Formula & Space group & System & Theory & Remark & Result \\
\hline
Y2CoZn & P4/mmm & neutral Co-on-Zn antisite, 32-atom cell, from the pure elements & DFT-PBEsol & - & defect formation energy 0.77 eV \\
Hf$_{3}$Sn$_{2}$S$_{2}$Se$_{8}$ & P$\bar{3}$m1 & $\mathrm{v_{Se}}^{0}$ (site 4 of 4), 45-atom cell, from the pure elements & r²SCAN+D3(BJ)-ATM & doubtful: it includes the strain energy of another functional's geometry & defect formation energy 4.00 eV \\
(100) Mg$_{2}$SnSiAs$_{4}$ surface & I$\bar{4}$ & 15.0 Å film & HISS & - & calculated band gap 1.80 eV \\
YbSi$_{3}$ & I4/mmm & $\mathrm{v_{Yb}}^{0}$ (12-fold site), 64-atom cell, Yb-rich & DFT-HSE06 & doubtful: it includes the strain energy of another functional's geometry & defect formation energy 2.67 eV \\
Cu$_{2}$HgSnS$_{2}$Te$_{2}$ & C2 & - & DFT-r2SCAN & - & lattice constant a 12.99 Å; lattice constant b 5.903 Å; lattice constant c 5.924 Å \\
Fe$_{9}$PtPdNi & Amm2 & $\mathrm{H_{i}}^{0}$, 24-atom cell, from the pure elements & DFT-PBEsol & - & defect formation energy -0.12 eV \\
ZrMnP & Pnma & $\mathrm{Hf_{Zr}}$, 12.5% Hf & DFT-HSE06 & - & density of states within about 0.4 eV of the Fermi level 0.371 states/eV per atom; spin polarisation near the Fermi level -3.67 %; net spin moment of the cell 18.77 μB; largest spin moment on one atom 3.036 μB \\
Fe2AlGe & Fm-3m & Si substituting for Ge, 1 in 8 & r²SCAN+rVV10 & doubtful & net spin moment of the cell 2.385 μB \\
Y3Ag8 & - & (001) film, about 11 Å thick ({210} on the underlying cubic axes), with Li for the outermost Ag & DFT-PBEsol & - & calculated band gap 0.00 eV \\
(110) RbAlS$_{2}$ surface & Ama2 & 5.2 Å film & HSE12+SOC & - & ionization potential 6.00 eV \\
211 MAX phase Nb$_{2}$AlC & - & $\mathrm{Bi_{Nb}}$, 1 in 16 & DFT-r2SCAN & - & density of states within about 0.4 eV of the Fermi level 0.380 states/eV per atom \\
Ba3Mg6CuAg2In3 & Fmm2 & - & DFT (LDA) & doubtful: it includes the strain energy of another functional's geometry & energy of formation -0.24 eV per atom \\